{"formula": "C₄H₈N₂O₂Se", "sg": "P-1, triclinic", "case": "under uniaxial strain of +3% in the [010] direction", "xc": "mBEEF", "computed lowest direct band-gap energy E_dir [eV]": 2.852}